DFT results

Mg<sub>6</sub>In<sub>2</sub>N (P4/mmm) by PBEsol → DOS within ~0.4 eV of E<sub>F</sub> 0.336 states/eV per atom